DFT results

We ran DFT (PBE) on B1 RbBr (pressure: 1.5 GPa) and found that its calculated lowest direct band-gap energy E_dir is 4.441 eV. Measurements on RbBr (rocksalt, Fm-3m) at ambient pressure find a band gap of 7.4 eV.